Simulation summary

| Formula | Symmetry | System | Theory | Remark | Computed band gap Eg [eV] | observed |
|---|---|---|---|---|---|---|
| tetragonal Ti2SrBaO6 | I4mm, No. 107 | - | rev-vdW-DF2 | - | 1.81 | Ba0.5Sr0.5TiO3 (alloy, Pm-3m): optical gap 3.2 eV (film, spin-coated at 8000 rpm on Si(100), annealed 850 C, reflectance Tauc plot) |
| Cu2ClBr | P3m1 | +1.6% biaxial strain in the (0001) plane, other dimensions held | GFN1-xTB (tight binding) | - | 1.81 | - |
| AlInB2Sb4 | P-4m2 | +2% biaxial strain in the (110) plane, other dimensions held | DFT-PBE | - | 0.00 | - |
| cubic ordered Sn0.75Si0.25C | P-43m, No. 215 | - | DFT-PBE | - | 1.68 | - |
| monoclinic WSnO5 | Pm, No. 6 | under +3% shear between [001] and [010] | DFT-PBEsol | doubtful: the cells may differ in a second way, such as a distortion that only some of them made, so their differences needn't come from the stated change | 0.62 | - |
| calcio-olivine (Ca2SiO4) | - | under biaxial strain of -1.5% in the (001) plane | HSE06@PBE | - | 6.06 | - |
| trigonal InAg | P3m1, No. 156 | +1.6% [0001] uniaxial strain, lateral dimensions fixed | DFT-r2SCAN | - | 0.00 | - |
| trigonal Al2Y2La2O9 | P3m1, No. 156 | - | DFT (LDA) | - | 1.90 | - |
| orthorhombic CsGeI2Br | Pmmm, No. 47 | under biaxial strain of +0.8% in the (001) plane | DFT-PBEsol | - | 1.35 | - |
| PtNiAl3 | P3m1 | at 8 GPa | DFT (LDA) | - | 0.00 | - |
| monoclinic Cr2Ti3N5 | C2/m, No. 12 | - | DFT-PBEsol | - | 0.00 | - |
| rhombohedral SnGe4STe4 | R3m, No. 160 | - | rev-vdW-DF2 | - | 0.57 | - |
| rhombohedral ordered Mg0.5Cd0.5Se | R3m, No. 160 | constrained to the MgZnSe2 lattice | HSE06@PBE | - | 2.40 | - |
| rhombohedral Al3LuO6 | R3, No. 146 | - | DFT-PBE | - | 5.25 | - |
| TiCdCl6 | - | isolated sheet, isotropic in-plane strain of +2.4% | DFT-HSE06 | - | 3.37 | - |
| trigonal ordered In0.25Al0.75N | P3m1, No. 156 | - | GW (G0W0@PBEsol) | - | 2.41 | - |
| monoclinic Ni2PtPdSi4 | Pm, No. 6 | - | DFT-r2SCAN | - | 0.00 | - |
| orthorhombic Al8Cu2Ni5Ir | Cmmm, No. 65 | under biaxial strain of +2% in the (001) plane | DFT-r2SCAN | - | 0.00 | - |
| rhombohedral Ge2Ga2Te5 | R3m, No. 160 | - | rev-vdW-DF2 | - | 0.00 | - |
| 4H-SiC | - | under +3.6% shear between [11-20] and [1-100] | DFT (LDA) | - | 1.84 | unstrained SiC (4H, P63mc): band gap 3.27 eV (indirect) |
| lime (CaO) | - | 12 GPa | HSE06@PBE | - | 5.60 | CaO (rocksalt, Fm-3m) at ambient pressure: band gap 6.9 eV |
| tetragonal ordered Sn0.75Ge0.25O2 | I-42m, No. 121 | - | HSE06@PBE | - | 2.27 | - |
| tetragonal ordered Ga0.75Al0.25As | P-4m2, No. 115 | - | GW (G0W0@PBE) | - | 1.46 | Ga0.75Al0.25As (alloy, F-43m): band gap 1.81 eV (film, 300 K, direct, reflectivity) |
| WMoO6 | Amm2 | at 6 GPa | GW (G0W0@PBE) | - | 2.33 | - |
| trigonal AlAsO4 | P3_121, No. 152 | constrained to the AlPO4 lattice | HSE06@PBE | - | 5.90 | - |
| MoPt2-type Pt2V | - | - | DFT-PBEsol | - | 0.00 | - |
| tetragonal In2CuLiTe4 | I-4, No. 82 | - | DFT-HSE06 | - | 1.51 | - |
| tetragonal Ni4PtCo2Fe | P-4m2, No. 115 | - | RPBE | - | 0.00 | - |
| SrC2N2S2 | C2/c | -2.4% uniaxial strain along [010], other dimensions held | HSEsol | - | 4.75 | - |
| rhombohedral Al2FeBiO6 | R3, No. 146 | - | DFT-HSE06 | not the ground state | 2.67 | - |
| CsMgF3 | Pm-3m | +3% uniaxial strain along [111] | PBE+D3(BJ) | - | 6.67 | - |
| Ti4Se3Te5 | Pm | - | r2SCAN+D3(BJ) | - | 0.00 | - |